The reaction Al(acac)3* + 3 H* (on O) → Al vacancy holding 3 H + Al(acac)3(g) at a top Al atom (originally bonded to 3 O) on adsorbate-free amorphous Al2O3 (1.11 nm² cell) was studied in ωB97M-V//r²SCAN+rVV10 (remark: not checked against measurements; crowded by its periodic images; one patch of a glass that a learned potential made), where its desorption energy of the etch product equals 2.82 eV.
The reaction Al(CH3)2* + F* → Al vacancy + AlF(CH3)2(g) at a top Al atom (originally bonded to 5 F) on five-coordinate site of α-AlF3(01-12) (1.92 nm² cell) was studied in RPBE//r²SCAN+rVV10 (remark: not checked against measurements), where its desorption energy of the etch product equals 1.02 eV.